Simulation summary

MoSTe, Sb<sub>Mo</sub> defect (8-fold site) in a sheet, site fraction 1/12; PBEsol (remark: doubtful: the moment doesn't fit the electron count, so bands are partly filled on this k-mesh); net spin moment of the cell 0.502 μB; largest spin moment on one atom 0.057 μB
YSO (space group Cmce), (110) surface, 7.7 Å film; PBEsol; surface energy 1.2 J/m²
C<sub>3</sub>In<sub>2</sub>N<sub>3</sub>Zr<sub>8</sub> (space group No. 164), W<sub>Zr</sub> defect (next to 6 C), site fraction 1/24; HSE06; density of states within about 0.4 eV of the Fermi level 0.236 states/eV per atom
Nb<sub>4</sub>S<sub>2</sub>Se<sub>2</sub>Ta (space group No. 12); BEEF-vdW; density of states within about 0.2 eV of the Fermi level 0.525 states/eV per atom
Al<sub>6</sub>C<sub>3</sub>N<sub>2</sub> (space group No. 166), Se<sub>C</sub> defect (6-fold site), site fraction 1/12; r2SCAN (remark: doubtful); net spin moment of the cell 0.444 μB; largest spin moment on one atom 0.020 μB
ScBiSe3 (space group P21/m), (010) surface, 3.9 Å film; HSE06; ionization potential 6.3 eV
RhSc<sub>2</sub>Zn (space group No. 225), neutral Zn<sub>Sc</sub> defect, 32-atom supercell, referenced to the pure elements; PBEsol; defect formation energy 1.0 eV
CaPbTi2O6 (space group Amm2), neutral O vacancy (site 1 of 4), 30-atom cell, from the pure elements; r2SCAN; defect formation energy 6.0 eV
CaLa2Zn (space group Immm); r2SCAN; volume 32 Å³ per atom
ordered InAs<sub>0.2</sub>Sb<sub>0.8</sub> (space group No. 82); GAM (remark: doubtful: it includes the strain energy of another functional's geometry); energy of formation 0.0 eV per atom
HfNi<sub>3</sub>Zr (space group No. 36); N12; density of states within about 0.4 eV of the Fermi level 0.964 states/eV per atom; energy of mixing from Zr2Ni3 and Hf2Ni3 in the Cmce structure 0.682 meV/atom
NbO<sub>4</sub>V (001) (space group No. 13), 5.0 Å thick; PBEsol; density of states within about 0.2 eV of the Fermi level 0.244 states/eV per atom; spin polarisation near the Fermi level 89.10 %; largest spin moment on one atom 1.271 μB
GaPtSi (space group No. 129); PBEsol (remark: without LO-TO splitting); top optical phonon 317 cm⁻¹
NiCu5 (space group C2/m); PBEsol; energy of formation 0.0 eV per atom
Co<sub>8</sub>Ta (101) (space group No. 139), 9.6 Å thick; HSE06; work function 4.2 eV
Ga<sub>2</sub>MnO<sub>4</sub> (010) (space group No. 12), 4.5 Å thick; HISS (remark: not the ground state); theoretical band gap 3.0 eV